1. AlNb4GeC2 (space group P-6m2, No. 187), Bi substituting for Ge (Bi_Ge), 11.1% Bi substitution: PBEsol D(E) averaged from about 0.4 eV below to about 0.4 eV above E_F 0.424 states/eV per atom